DFT results

Formula	System	Theory	Remark	Result
Ru on the Si site at the (113) twin boundary in C54 TiSi2	one solute per 0.72 nm² of boundary, lattice parameters ordered a < b < c	RPBE	not checked against measurements	energy of the solute at its most stable segregation site minus that on a substitutional site in bulk TiSi2 -2.25 eV
hawleyite (cadmium sulphide)	lead on the cadmium site, atoms exchanged with reservoirs of the pure elements	r²SCAN with HSE06 band edges	not checked against measurements	defect formation energy at mid-gap 1.09 eV; defect charge state q (E_F at midgap) 0.00 e
α-quartz SiO2(0001) with a geminal silanol surface concentration of 9.7 × 10¹⁴ cm⁻²	C atom (in C4H12N, which has no bond to the surface; bonded to 3 H and C; one of 2 alike) of reacted HNEt2 (turned into C4H12N (with H from the slab, with no bond to the surface)), θ = 0.70 nm⁻²	PBEsol ΔSCF on r²SCAN+rVV10 geometries	not checked against measurements; other products may be lower	core-level C 1s binding-energy shift (relative to C bonded to 3 H and C in gaseous HNEt2) 0.39 eV
hydroxylated monoclinic HfO2(-111) slab carrying 2.3 bridging and 2.3 terminal OH groups per square nanometer	band of the symmetric Hf-O stretch of OH bonded to two Hf (2 modes per cell) at the reacting site before the step O-H* + O-Hf(OH)3* → (O)2Hf(OH)2* + H2O (earlier: HfCl4 binds at O-H and loses Cl as HCl, then H2O replaces the grafted group's Cl with OH, releasing HCl (three times)), 1.3 nm² surface cell	PBEsol	-	average length of the bonds undergoing the stretching vibration 2.106 Å
(2×1)-reconstructed Si(100) surface with each dimer capped by one NH2 and one H and all NH2 on the same side of the row	band of the antisymmetric deformation of CH3 bonded to N (mixed with the antisymmetric deformation of CH3 bonded to C; 6 modes per cell) at the reacting site after the step N-H* + Hf(NEtMe)4 → N-Hf(NEtMe)3* + HNEtMe, 1.2 nm² surface cell	r²SCAN+rVV10	the product may have lower forms	harmonic vibrational frequency of the band's lowest mode 1454 cm⁻¹; harmonic wavenumber of the highest mode in the band 1504 cm⁻¹; vibrational wavenumber (harmonic, probing field normal to the surface) 1470 cm⁻¹; harmonic wavenumber for an electric field parallel to the surface 1481 cm⁻¹
diamond (Fd-3m) with Sn_C defects at a concentration of 1.4×10²¹ cm⁻³ (site fraction 0.781%)	periodic dopants in charge state q = 0, undoped lattice parameters from r2SCAN, w/o SOC	LAK on r²SCAN geometries	not checked against measurements	zone-folding-corrected conduction-band group velocity relative to the undoped band's, at the Fermi level that one electron per dopant would give 0.99; unfolded conduction-band spectral weight at the Fermi level expected for one electron per dopant 84 %; projection of the conduction band onto Sn atoms at the Fermi energy for one electron per dopant atom 1.1 %; site-projected conduction-band weight (replaced atom, before doping, at the level reached with one electron per dopant) 0.8 %
TiSi2O6 in non-crystalline form	one NO molecule, static structure, most stable location in one simulation box, center-to-nearest-atom distance in undisturbed glass: 2.92 Å, shortest contact: N···O 2.69 Å	r²SCAN+rVV10	a learned potential made the glass; the search can miss sites where the gas takes an electron or reacts	highest harmonic vibrational wavenumber of the guest in the rigid glass 1970 cm⁻¹; 2nd highest harmonic frequency of the guest (host atoms fixed) 180 cm⁻¹; 3rd highest harmonic frequency from the guest-only partial Hessian 110 cm⁻¹; 4th highest harmonic eigenfrequency of the guest with the glass immobilised 100 cm⁻¹; 5th highest harmonic eigenfrequency of the guest with the glass immobilised 80 cm⁻¹; 6th highest harmonic eigenfrequency of the guest with the glass immobilised 50 cm⁻¹
α-aluminum oxide	chlorine–zirconium complex (Cl_O–Zr_Al), charge +1, spin 1/2, about C1 symmetry, nucleus: Zr with 5 O at 2.01 to 2.27 Å and 1 Cl at 2.39 Å, part of the defect and with the most spin	PBEsol on HSE06 geometries	not checked against measurements	⁹¹Zr nuclear quadrupole coupling constant (NQCC) -72.2 MHz
bare Cu(111)	C atom (bonded to H and 2 C) of intact adsorbed 2,2,6,6-tetramethyl-3,5-heptanedione (enol), coverage 0.67 per nm²	RPBE ΔSCF on r²SCAN+rVV10 geometries	not checked against measurements	core-level C 1s binding-energy shift (relative to C bonded to H and 2 C in gaseous Hthd, after adding the adsorbate-free surface's work function) -0.76 eV
amorphous InGaZnO4 slab bearing 6.9 OH per square nanometer of surface	loss peak (mostly the bend of OH bonded to Ga and In; the lower in wavenumber of 2 such) in the infrared difference spectrum (after less before, reacting groups only, field normal to the surface, 20 cm-1 line width) of the step O-H* + O-WF5* → (O)2WF4* + HF (earlier: WF6 binds at O-H and loses F as HF), 1.2 nm² surface cell	r²SCAN+rVV10	not checked against measurements; one small patch, and a learned potential made the glass; the product may have lower forms	loss of infrared intensity per cell, expressed as that of a single line of equal height 1.8 km/mol
freestanding ZrO2 membrane with (100) faces and 6 cation layers, derived from the polar oIII polymorph (Pca2_1)	c-polar, 1×2 surface cell (51 Å²), clean faces, 1 Al_Zr + 1 F_O, both at the second cation layer	LDA on r²SCAN+rVV10 geometries	not checked against measurements	solution energy per Al, taking up corundum and HF and giving off monoclinic ZrO2 and H2O -0.805 eV per Al; doping-induced shift of the dopant-side vacuum level relative to the far-side vacuum level 0.30 eV
cubic perovskite STO	vanadium on the strontium site	DD-RSH-CAM	-	minimum V–O interatomic distance in charge state +3 1.71 Å; V displacement from the ideal lattice site, charge state +3 1.01 Å; minimum V–O interatomic distance in charge state +2 1.73 Å; V displacement from the ideal lattice site, charge state +2 1.13 Å; minimum V–O interatomic distance in charge state +1 1.94 Å; V displacement from the ideal lattice site, charge state +1 0.94 Å